Q: What does HSE06 give for the (11-20) surface of AgCu2 [P-3m1] (5.4 Å film)?
A: The density of states within about 0.2 eV of the Fermi energy is 0.238 states/eV per atom.

Q: What does PBEsol give for O substituting for N (next to 3 Mo and 3 V) in V3Mo5N8 [P-3m1] (1 in 16)?
A: The substitutional energy is -1.27 eV.

Q: What does PBEsol give for the HfBi$_{2}$FeO$_{6}$ (0 1 0) surface [P2$_{1}$/c, no. 14] (film thickness 6.0 Å)?
A: The E$_{vac}$ − E$_{VBM}$ is 4.45 eV.

Task: estimate the LDA result for Ba2HfOS3 [Immm] (remark: doubtful: it includes the strain energy of another functional's geometry).
Answer: heat of formation -2.47 eV atom⁻¹

Q: What does r2SCAN give for the PtBa$_{2}$Si (0 1 0) surface [Amm2, no. 38] (film thickness 10.1 Å)?
A: The surface energy is 0.65 J m-2.

Task: estimate the r2SCAN result for P substituting for As (next to 6 Cr and 3 Pd) in CrPdAs [P-62m] (16.7% P).
Answer: density of states within about 0.4 eV of the Fermi energy 0.233 states/eV per atom, spin polarization near E$_{F}$ 18.25 %, cell spin magnetic moment 18.9 Bohr magnetons and largest local spin magnetic moment μ$_{spin}$ 3.168 Bohr magnetons

Task: estimate the r2SCAN result for BiAlNi$_{2}$Ti$_{2}$ [I$\bar{4}$2d, no. 122].
Answer: a 5.873 Å and lattice constant c 11.74 Å

Task: estimate the PET-OMat-S (machine-learned potential) result for Al$_{4}$Mn$_{4}$Si$_{3}$Ge [I4mm, no. 107].
Answer: heat of formation -0.30 eV atom⁻¹